Calculated properties

Q: What does r²SCAN give for FH2MgN (space group Pmm2, orthorhombic)?
A: The bulk modulus B is 29 GPa.

Task: estimate the r²SCAN result for Zn3Ga6Ge3As4P8 (space group C2).
Answer: bulk modulus B 81 GPa

Task: estimate the r²SCAN result for CdP4Si2Zn (space group Pc, monoclinic).
Answer: bulk modulus B 87 GPa

Task: estimate the r2SCAN+rVV10 result for Bi2OSe2 (space group P4/nmm, tetragonal).
Answer: bulk modulus B 65 GPa

Task: estimate the r²SCAN result for Hf4N5Zr (space group I4/m, tetragonal).
Answer: bulk modulus B 278 GPa

Task: estimate the r²SCAN result for Au3Ca8Si12 (space group Amm2, orthorhombic).
Answer: bulk modulus B 68 GPa

Task: estimate the r²SCAN result for Al3Ga5O14Pd (space group Cm, monoclinic).
Answer: bulk modulus B 174 GPa

Q: What does r²SCAN give for Ca7CuO16Sr8 (space group P1, triclinic)?
A: The bulk modulus B is 95 GPa.

Task: estimate the r²SCAN result for Mo6N21Ti13 (space group P-31m, trigonal).
Answer: bulk modulus B 275 GPa

Q: What does r2SCAN+rVV10 give for BaCsIn2Ru8Sn5Ta3 (space group Pmmm, orthorhombic)?
A: The bulk modulus B is 132 GPa.

Q: What does r2SCAN+rVV10 give for CuGdHg30S24Se8 (space group Cm, monoclinic)?
A: The bulk modulus B is 55 GPa.

Task: estimate the r²SCAN result for CuP3Si2 (space group Cc, monoclinic).
Answer: bulk modulus B 105 GPa

Task: estimate the r²SCAN result for B4Hf3Pt (space group P-6m2, hexagonal).
Answer: bulk modulus B 223 GPa

Task: estimate the r2SCAN+rVV10 result for C2N4Ti (space group Pbcn, orthorhombic).
Answer: bulk modulus B 58 GPa

Q: What does r²SCAN give for Ga3Ge2O14SbSr3 (space group P321, trigonal)?
A: The bulk modulus B is 107 GPa.

Task: estimate the r²SCAN result for Ti4Ni3Pd9 (space group P-6m2).
Answer: bulk modulus B 199 GPa

Task: estimate the r2SCAN+rVV10 result for Al3C3Nd (space group R3m, rhombohedral).
Answer: bulk modulus B 155 GPa

Q: What does r2SCAN+rVV10 give for HfGeSe4 (space group P21/c)?
A: The bulk modulus B is 30 GPa.

Task: estimate the r²SCAN result for KCa2Ta3O10 (space group P-1).
Answer: bulk modulus B 86 GPa

Q: What does r²SCAN give for Zr16N17 (space group P-3m1)?
A: The bulk modulus B is 217 GPa.

Q: What does r²SCAN give for Na2S (space group Pnma, orthorhombic)?
A: The bulk modulus B is 31 GPa.
As measured, Na2S (antifluorite, Fm-3m) has a bulk modulus of 49.4 GPa (isothermal, literature value used as model input).

Q: What does r²SCAN give for Al24Ge4O48TcZr (space group P2, monoclinic)?
A: The bulk modulus B is 187 GPa.

Task: estimate the r2SCAN+rVV10 result for AsLa3Te3 (space group R3c, rhombohedral).
Answer: bulk modulus B 58 GPa

Task: estimate the r²SCAN result for RhScTe (space group P63mc, hexagonal).
Answer: bulk modulus B 99 GPa

Q: What does r²SCAN give for Ir5NaP3 (space group P4/nmm, tetragonal)?
A: The bulk modulus B is 153 GPa.

Task: estimate the r²SCAN result for GeTiTm (space group P4/nmm, tetragonal).
Answer: bulk modulus B 98 GPa

Q: What does r²SCAN give for C4Hf2ScTa (space group R-3m, rhombohedral)?
A: The bulk modulus B is 238 GPa.

Task: estimate the r2SCAN+rVV10 result for B20Er3Ho3Ta4 (space group P6/mmm, hexagonal).
Answer: bulk modulus B 229 GPa

Task: estimate the r²SCAN result for BaKMoO6Rh (space group F-43m, cubic).
Answer: bulk modulus B 177 GPa

Q: What does r²SCAN give for Ce6O12Sr (space group R-3, rhombohedral)?
A: The bulk modulus B is 139 GPa.

Task: estimate the r²SCAN result for KBa3Sn2TaO10 (space group P4/nmm).
Answer: bulk modulus B 125 GPa

Q: What does r2SCAN+rVV10 give for Rb2Se2Zn (space group Ibam, orthorhombic)?
A: The bulk modulus B is 25 GPa.